DFT results

When the recoil ejection of HfF from the surface of amorphous HfO$_2$ after 10.0 per nm² O-to-2 F replacements on the bare surface (kick along the outward normal to the group HfF as a whole with ligands that it shared with its neighbours, which has 3 Hf-O, 2 Hf-F and 1 F-Hf bonds to the surface and whose Hf lies 3.39 Å below the highest atom, 1.19 nm² cell at 0 K) is calculated with r2SCAN (remark: a learned potential made the glass; on a coarse k-mesh that may miss the band edges), the theoretical energy gap of the slab prior to the recoil event is 4.59 eV.